{"compound": "Ca4Mn3SbO12", "space_group": "P-1", "method": "r2SCAN+U", "volume [Å³ per atom]": 11.0}